Simulation summary

formula & symmetry & theory & remark & E$_{mix}$ (ref. TiTaCo$_2$Al$_4$ and TiTaCo$_2$Ni$_4$, both Pmm2) [meV per atom] \\
\hline
monoclinic Al5 Co4 Ni3 Ta2 Ti2 & Cm & PBEsol & doubtful: the cell and its end members may not have kept one structure & 78.02 \\